First-principles data

r2SCAN meta-GGA predicts that Sr2NbO4 in #139 has a dip position in the reflection spectrum of 630 nm and a R at the reflectance dip of 5 %.